DFT results

WPdTe3Se (P3m1)
functional: PET-OMAD-S (machine-learned potential)
elastic constant C44: 18.03 GPa
νH: 0.365
polycrystalline P-wave velocity: 2.943 km s⁻¹
speed of sound (shear waves, polycrystal): 1.357 km s⁻¹
Debye temperature from elastic wave velocities: 159.2 K

Hf5Al intermetallic (P-62m, hexagonal)
functional: PET-MAD-S 1.6 (machine-learned potential)
elastic constant C44: 59.12 GPa
νH: 0.236
polycrystalline P-wave velocity: 3.771 km s⁻¹
speed of sound (shear waves, polycrystal): 2.217 km s⁻¹
Debye temperature from elastic wave velocities: 263.9 K

La12NiAuIn4 intermetallic (P-62m, hexagonal)
functional: PET-OMat-S (machine-learned potential)
elastic constant C44: 16.77 GPa
νH: 0.346
polycrystalline P-wave velocity: 2.748 km s⁻¹
speed of sound (shear waves, polycrystal): 1.333 km s⁻¹
Debye temperature from elastic wave velocities: 140.6 K

Y2Ru3Ag (R-3m)
functional: PET-OMat-S (machine-learned potential)
elastic constant C44: 42.61 GPa
νH: 0.377
polycrystalline P-wave velocity: 4.608 km s⁻¹
speed of sound (shear waves, polycrystal): 2.050 km s⁻¹
Debye temperature from elastic wave velocities: 260.2 K

V2CrRu9 (P4/mmm)
functional: MACE-MPA-0 (machine-learned potential)
elastic constant C44: 158.8 GPa
νH: 0.299
polycrystalline P-wave velocity: 6.306 km s⁻¹
speed of sound (shear waves, polycrystal): 3.379 km s⁻¹
Debye temperature from elastic wave velocities: 469.1 K

Rb5RhSO2 (P4/mmm, tetragonal)
functional: r2SCAN
elastic constant C44: 7.85 GPa
maximum atom-resolved spin moment: 1.406 μB
νH: 0.303
polycrystalline P-wave velocity: 3.320 km s⁻¹
speed of sound (shear waves, polycrystal): 1.764 km s⁻¹
Debye temperature from elastic wave velocities: 185.6 K

Mg2Mn2S3Se (R3m, rhombohedral)
functional: PET-OMat-S (machine-learned potential)
remark: not the ground state
elastic constant C44: 15.35 GPa
νH: 0.353
polycrystalline P-wave velocity: 5.160 km s⁻¹
speed of sound (shear waves, polycrystal): 2.460 km s⁻¹
Debye temperature from elastic wave velocities: 287.7 K

rubidium sodium iridium fluoride RbNaIrF6 (P312, trigonal)
functional: PBEsol
elastic constant C44: 11.68 GPa
maximum atom-resolved spin moment: 0.561 μB
νH: 0.326
polycrystalline P-wave velocity: 2.856 km s⁻¹
speed of sound (shear waves, polycrystal): 1.451 km s⁻¹
Debye temperature from elastic wave velocities: 183.1 K

K2PdNiH6 (P-3m1)
functional: MACE-MPA-0 (machine-learned potential)
elastic constant C44: 6.84 GPa
νH: 0.304

RhCo3Ni2Al6 intermetallic (I4/mmm, tetragonal)
functional: MACE-MPA-0 (machine-learned potential)
elastic constant C44: 120.4 GPa
νH: 0.289
polycrystalline P-wave velocity: 6.861 km s⁻¹
speed of sound (shear waves, polycrystal): 3.736 km s⁻¹
Debye temperature from elastic wave velocities: 540.3 K

Mn2Mo intermetallic (P63/mmc, hexagonal)
functional: SevenNet-0 (machine-learned potential)
elastic constant C44: 38.57 GPa
νH: 0.409
polycrystalline P-wave velocity: 5.586 km s⁻¹
speed of sound (shear waves, polycrystal): 2.189 km s⁻¹
Debye temperature from elastic wave velocities: 319.4 K

MnNi5Pd2 intermetallic (I4/mmm, tetragonal)
functional: PET-OMat-S (machine-learned potential)
elastic constant C44: 109.9 GPa
νH: 0.308
polycrystalline P-wave velocity: 5.392 km s⁻¹
speed of sound (shear waves, polycrystal): 2.838 km s⁻¹
Debye temperature from elastic wave velocities: 410.0 K